Simulation summary

DFT-r2SCAN predicts that ZrGa2Se2S2 (No. 160) has a net magnetic moment of 0.00 μB/atom.
DFT-HSE06 predicts that RhLaO3 (No. 63) has a net magnetic moment of 0.00 μB/atom.
DFT-r2SCAN gives Fe5Sb2Te2 (P42/m) a net magnetic moment of 1.45 μB/atom.
DFT-HSE06 predicts that Ta2ScO5N (No. 14) has a net magnetic moment of 0.00 μB/atom.
r2SCAN+D4 gives Bi2Te3 (No. 12) a net magnetic moment of 0.00 μB/atom.
r2SCANh predicts that PdPtTi4Sn14O40 (P-1) has a net magnetic moment of 0.00 μB/atom.
DFT-r2SCAN gives Zr8Hf7BiO32 (No. 111) a net magnetic moment of 0.00 μB/atom.
r2SCAN+rVV10 predicts that Ca2PtTiO6 (P21/c) has a net magnetic moment of 0.00 μB/atom.
DFT-PBEsol predicts that ordered inverse spinel TiMg2O4 has a net magnetic moment of 0.00 μB/atom.
DFT-r2SCAN predicts that Ru4Th3Ac (No. 11) has a net magnetic moment of 0.00 μB/atom.
DFT-r2SCAN predicts that HfZnN2 (No. 155) has a net magnetic moment of 0.00 μB/atom.
HSEsol gives MoY7Si8O28 (No. 1) (remark: the magnetic order is undecided) a net magnetic moment of 0.07 μB/atom.